DFT results

Q: What does r2SCAN+rVV10 give for a Mn adatom on Cu(110)?
A: The shortest distance to an Cu atom at the transition state of the lowest-barrier hop is 2.38 Å, the height above the topmost atom of the clean surface at the saddle point of the lowest-barrier hop is 1.25 Å, the Bader charge at the saddle point for the most favorable hop is 0.61 e and the abs(ms) of the adatom from Hirshfeld partitioning, saddle point of the lowest-barrier hop is 4.68 μB.